DFT results

We ran r²SCAN on O-substituted SiGe (F-43m, Si-site dopant fraction 6.25%, dopant concentration 1.5×10²¹ cm⁻³) (ordered alloy, periodic array of neutral dopants, at the undoped r2SCAN lattice, site symmetry mm2) (remark: not checked against measurements; the host is distorted throughout the cell; another form is close in energy, and other methods may prefer it) and found that its mean NN distance d_NN of O is 2.353 Å, its shortest distance from O to an atom in its first coordination shell is 1.882 Å, its longest bond length around O is 2.825 Å, its displacement of the O atom from its ideal lattice site is 0.79 Å, its mean nearest-neighbour distance at the substitution site in the pristine host is 2.402 Å and its mean linear eigenstrain of the cell is -0.531 %.